Computed values

Ca2 Ga4 Si1 Zn3 (space group C222) was studied in r²SCAN, where its average DOS within approximately ±0.4 eV of the Fermi level equals 0.231 states/eV per atom.

Ag5 Ga3 Sr2 (space group P-4m2) was studied in BEEF-vdW, where its average DOS within approximately ±0.4 eV of the Fermi level equals 0.347 states/eV per atom.